Computed values

Formula  Space group  Case  Method  Remark  Result
Ni2GeSi  Pmn21  uniaxial strain ∥ [001]: -2.4%  PBE  -  volume per atom 13 Å3/atom
Mn4O3S3  R32  ε_biax = +1.5% in the (0001) plane  r2SCAN  -  net magnetization 0.0 Bohr magnetons per atom
Nb2W2MoS10  -  2D sheet  PBEsol  -  WF 5.9 eV
PbFCl-type ZrOS  -  -  LDA  -  calculated smallest direct gap 0.606 eV
InAl3C3  P-6m2  uniaxial strain ∥ [1-100]: -1.5%  PBEsol  -  mean strain normal to the load axis 0.508 %
SiGe  Fm-3m  same cell size and shape as SiSn  revPBE  -  density of states at the Fermi level 0.589 states/eV per atom
SnSiO4  P321  -  rigid-ion Morse (force field)  -  softest optical mode frequency at q = 0 (negative if unstable) -49.37 cm-1
Y3In4N7  C2/m  -  r2SCAN  doubtful  hole effective mass mh* harmonically averaged over directions 0.618 m_0